DFT (LDA) gives Si<sub>2</sub>CGe (#160) (+3% uniaxial strain along [0001]) a density of states at the Fermi level of 0.221 states/eV per atom, an energy relative to the unstrained cell of 9.094 meV/atom and a uniaxial stress, positive in tension of 6.791 GPa.
GFN1-xTB (tight binding) predicts that ordered Ge<sub>0.5</sub>Si<sub>1.5</sub>C<sub>3</sub> (#8) (-2% biaxial strain in the (001) plane) (remark: doubtful: it relaxed to a cell whose proportions differ from the given one's by over 8%) has a volume of 10.3 Å³/atom.
DFT-PBEsol gives PbCdSSe (#160) a hole mass (harmonic mean over directions) of 0.535 m_e.
rev-vdW-DF2 gives a sheet of MoZrSe<sub>4</sub> (molybdenum zirconium selenide) an energy of formation of -0.77 eV/atom.